Calculated properties

Compound & Case & Functional & Remark & Result \\
\hline
SnO2 (P42/mnm) with Br on 2.08% of the O sites (1.1×10²¹ cm⁻³) & periodic array of neutral dopants, at the undoped r2SCAN lattice, site symmetry m, no spin-orbit coupling & r2SCAN & not checked against measurements; another form is close in energy, and other methods may prefer it & penetration of the Fermi level into the rigid conduction band of the undoped host filled with as many electrons 1.293 eV; DOS at the Fermi level in the rigid-band approximation (undoped host, same electron density) 1.8e+21 per eV per cm³ \\
gas-phase reaction Ru(hfac)3 + H2O → Ru(OH)(hfac)2 + Hhfac & hfac: hexafluoroacetylacetonato & transition-state theory on ωB97M(2)//PBE0-D3(BJ) & not checked against measurements; the saddle lies below the separated products; a lower saddle may have been missed; the barrier from the reactants' complex may be much higher & log10 of the pseudo-first-order rate coefficient (s⁻¹) at 200 °C under 100 Pa of the co-reactant -9.7; log10 of the pseudo-first-order rate coefficient (s⁻¹) at 300 °C under 100 Pa of the co-reactant -7.6; log10 of the pseudo-first-order rate coefficient (s⁻¹) at 400 °C under 100 Pa of the co-reactant -6.0 \\